gaseous WO2(NEt2), name: (diethylamido)dioxotungsten
functional: ωB97M-V//ωB97X-D3(BJ)
remark: not checked against measurements
adiabatic ionization potential with rearrangement of the cation: 8.03 eV

gaseous Co(CO)(NO)(N2), name: carbonyl(dinitrogen)(nitrosyl)cobalt
functional: CCSD(T)//ωB97X-D3(BJ)
remark: not checked against measurements
AIE: 7.39 eV
vertical electron affinity (VEA): 1.01 eV
adiabatic EA: 1.51 eV
vertical detachment energy of the anion: 1.65 eV

gaseous MoO2(iPr-amd), name: (N,N'-diisopropylacetamidinato)dioxomolybdenum
functional: ωB97M-V//ωB97X-D3(BJ)
remark: not checked against measurements
AIE: 7.19 eV

gaseous CrO2H(NMe2), name: (dimethylamido)hydridodioxochromium
functional: r²SCAN-D4//ωB97X-D3(BJ)
remark: not checked against measurements; the double hybrid and the other functionals disagree
adiabatic ionization potential with rearrangement of the cation: 7.16 eV
vertical electron affinity (VEA): 1.04 eV
adiabatic EA: 1.75 eV
vertical detachment energy of the anion: 2.42 eV